DFT results

TlScTe$_{2}$ (#166)
functional: r2SCAN
high-frequency dielectric constant: 10.98

magnesium tetraboride (#62)
functional: r2SCAN
high-frequency dielectric constant: 10.54
frequency of the lowest-lying optic mode at the zone centre: 92 cm⁻¹
highest Γ-point phonon frequency including LO–TO splitting: 1135 cm⁻¹